monoclinic HfO2(-111) hydroxylated to 2.3 bridged and 2.3 terminal OH groups/nm², surface Hf atom (bonded to 6 O, and to F of the adsorbate; 1.6 Å below the adsorbate-free surface's top heavy atom; one of 2 alike) beside intact adsorbed WF6, adsorbed at an areal density of 0.76/nm² | r2SCAN ΔSCF on r2SCAN+rVV10 geometries (remark: its lab check passed, but had no case like this; less sure for a transition metal in a compound) | Hf 4f7/2 binding energy shift relative to the substrate peak 0.30 eV | initial-state contribution to the Hf 4f7/2 core-level shift relative to the substrate peak 0.10 eV | relaxation contribution to the Hf 4f7/2 chemical shift with respect to the substrate peak 0.20 eV